DFT results

[PET-OMAD-S (machine-learned potential)] rhombohedral Ta2Zr2C3Si (space group R3m, #160): softest optical mode frequency at q = 0 (negative if unstable) = 75.89 cm^-1
[HSEsol] trigonal HfC (space group P3m1, #156): computed bandgap = 0.00 eV
[revPBE+U] Sr3Ti2HfO9 (space group P4/mmm): directional harmonic mean hole mass ⟨1/mh*⟩⁻¹ = 1.528 m_e
[PBE] InSe, sheet, +2% biaxial strain in its plane (remark: doubtful): directional harmonic mean hole mass ⟨1/mh*⟩⁻¹ = 2.681 m_e